Computed values

Crystal  Space group  Case  Theory  Remark  A(¹³C) principal value (smallest in magnitude) [MHz]  Principal ¹³C hyperfine coupling constant of intermediate magnitude [MHz]  ¹³C hyperfine tensor eigenvalue with the largest absolute value [MHz]  Core spin-polarisation contribution to the ¹³C Fermi contact term [MHz]
4H-SiC  P63mc, #186  complex formed by interstitial O and interstitial O, 4H polytype, charge -1, spin 1/2, about C1 symmetry, nucleus: C with 4 Si at 1.84 to 2.00 Å and 1 O at 2.10 Å, with the most spin  HSE06  this charge is never the stable one  42.8  44.3  160  -43.8